Q: What does HSE06 on r²SCAN+rVV10 geometries give for antipolar o-HfO$_{2}$ (Pbca) with 6.25% Gd cation substitution compensated by 1.56% vacancies on the O sublattice (epitaxially strained to the (001) plane of the polar phase at +2% biaxial strain, in its own lowest-energy orientation, single Hf$_{30}$Gd$_{2}$O$_{63}$ SQS) (remark: not checked against measurements)?
A: The ΔE relative to the polar Pca2_1 film is -13.3 meV per formula unit.